DFT results

With M06-SX, we obtain for Ga2GeSe (I-42d) a mean atomic volume of 23.6 Å3/atom.
With DFT-PBEsol, we obtain for Rh2Pd7 (P-31m) a C33 of 355.6 GPa, a C44 of 65.03 GPa, a polycrystalline Poisson's ratio ν (Hill average) of 0.352, a longitudinal sound speed in the polycrystalline material of 5.120 km s⁻¹, a S-wave velocity of the polycrystalline material of 2.449 km s⁻¹ and a Debye temperature from elastic constants of 337.8 K.